Computed values

Formula; Symmetry; Functional; Result
Cr2ZrO4; I41/a; HSE; "calculated lowest direct bandgap 2.35 eV; calculated electronic band gap E_g with SOC included 2.35 eV"
InCmO3; R3c, no. 161; HSE; "calculated lowest direct bandgap 3.68 eV; calculated electronic band gap E_g with SOC included 3.01 eV"
Cu3FS; Pbcm, no. 57; HSE06+D3; "calculated lowest direct bandgap 1.42 eV; crystal density 6.07 g/cm3"
corundum-type titanium(III) oxide; -; HSE; calculated lowest direct bandgap 0.50 eV